First-principles data

- glassy Sr0.4Al0.3Si0.3Ox: r²SCAN with HSE06's shift (remark: a learned potential made the glass) theoretical optical gap E_opt from Tauc extrapolation 5.75 eV, index of refraction at 633 nm 1.643
- glassy B0.66Si0.19Al0.15Ox: r2SCAN (remark: a learned potential made the glass) total dielectric constant (electronic + ionic) 3.85
- amorphous Al30Si30Mg26P14 oxide: r2SCAN (remark: a learned potential made the glass) total dielectric constant (electronic + ionic) 6.42
- glassy InZnGeOx (In:Zn:Ge = 82:11:7): r²SCAN+rVV10 (remark: a learned potential made the glass) ρ 6.726 g cm⁻³, elastic modulus 110 GPa, mean cationic coordination number ⟨CN⟩ 5.50, mean nearest-neighbour bond distance 2.133 Å, formation energy E_f -1.77 eV per atom
- glassy Zr0.5Al0.34Hf0.16Ox: r²SCAN with HSE06's shift (remark: a learned potential made the glass) theoretical optical gap E_opt from Tauc extrapolation 5.26 eV, index of refraction at 633 nm 2.051
- glassy Ge–Se–S (30 at.% Ge, 29 at.% Se and 41 at.% S): r²SCAN+rVV10 (remark: a learned potential made the glass) ρ 3.244 g cm⁻³, elastic modulus 13.5 GPa, mean coordination 2.60, mean nearest-neighbour bond distance 2.287 Å, formation energy E_f -0.226 eV per atom
- glassy Ge–Sb–Te–Se (31 at.% Ge, 7 at.% Sb, 32 at.% Te and 30 at.% Se): r²SCAN with HSE06's shift (remark: a learned potential made the glass; this method failed a lab check: Tauc gap, between like materials) theoretical optical gap E_opt from Tauc extrapolation 0.787 eV
- glassy hafnium tellurium oxide (Hf/(Hf+Te) = 0.1): r2SCAN (remark: a learned potential made the glass) total dielectric constant (electronic + ionic) 20.6
- glassy Ag–Ge–Si–Se (5 at.% Ag, 15 at.% Ge, 24 at.% Si and 56 at.% Se): r²SCAN+rVV10 (remark: a learned potential made the glass) ρ 4.134 g cm⁻³, elastic modulus 25.5 GPa, mean coordination 2.99, mean nearest-neighbour bond distance 2.418 Å, formation energy E_f -0.242 eV per atom
- glassy In0.51Zn0.38Hf0.11Ox: r2SCAN (remark: a learned potential made the glass) total dielectric constant (electronic + ionic) 15.9
- glassy Ta0.73Hf0.27Ox: r²SCAN with HSE06's shift (remark: a learned potential made the glass) theoretical optical gap E_opt from Tauc extrapolation 4.65 eV, index of refraction at 633 nm 2.118
- glassy InSiOx (In:Si = 83:17): r²SCAN+rVV10 (remark: a learned potential made the glass) ρ 6.186 g cm⁻³, elastic modulus 99.1 GPa, mean cationic coordination number ⟨CN⟩ 5.35, mean nearest-neighbour bond distance 2.095 Å, formation energy E_f -2.00 eV per atom
- glassy Ge–Se–S (31 at.% Ge, 15 at.% Se and 54 at.% S): r²SCAN with HSE06's shift (remark: a learned potential made the glass; this method failed a lab check: Tauc gap, between like materials) theoretical optical gap E_opt from Tauc extrapolation 2.21 eV
- amorphous In62Al25Ga8Zn5 oxide: r²SCAN+rVV10 (remark: a learned potential made the glass) ρ 5.811 g cm⁻³, elastic modulus 109 GPa, mean cationic coordination number ⟨CN⟩ 5.12, mean nearest-neighbour bond distance 2.055 Å, formation energy E_f -2.14 eV per atom
- glassy Bi0.57Nb0.25Ti0.13Al0.05Ox: r²SCAN+rVV10 (remark: a learned potential made the glass) ρ 6.934 g cm⁻³, elastic modulus 57.6 GPa, mean cationic coordination number ⟨CN⟩ 5.50, mean nearest-neighbour bond distance 2.159 Å, formation energy E_f -2.17 eV per atom
- glassy Ge–As–Te–Se (36 at.% Ge, 16 at.% As, 31 at.% Te and 17 at.% Se): r²SCAN+rVV10 (remark: a learned potential made the glass) ρ 5.074 g cm⁻³, elastic modulus 26.2 GPa, mean coordination 2.89, mean nearest-neighbour bond distance 2.560 Å, formation energy E_f 0.00437 eV per atom